Compound	Space group	Method	Mixing energy relative to La$_3$Ga$_5$SnO$_{14}$ and La$_3$Al$_5$SnO$_{14}$ in the P321 structure [meV per atom]
La3Al4GaSnO14	C2	HSE	-0.721